Computed values

Within r²SCAN, orthorhombic Pt2IrNi2Y [Cmmm, #65] is found to have a density of 13.64 g/cm³, a cohesive energy of 5.88 eV/atom and a states at Fermi level of 0.718 per eV per atom.

monoclinic SnLi2Se3 [Cc, #9] was studied in r2SCAN+rVV10, an upper bound, where its depth of the polar well equals 24.2 meV per atom and its barrier to reversing the polarisation equals 65.9 meV per atom.

CsBrF [I4/mmm] was studied in r2SCAN+rVV10, where its net moment equals 0.00 μB/atom.

tetragonal ZrOTe [P4/nmm, #129] was studied in G0W0 with spin-orbit coupling, where its calculated band gap equals 1.37 eV.